DFT results

crystal  case  functional  remark  change in the ideal tensile strength from the perfect crystal's (that being pulled the same way in its smallest cell) [%]
Σ3 (111)[1-10] symmetric tilt grain boundary in CsCl-type NiAl  pulled along its normal at 0 K with the lateral lattice held, 32-site bicrystal 4.0 Å across at its narrowest with boundaries 14 Å apart  PBEsol  not checked against measurements  -11.6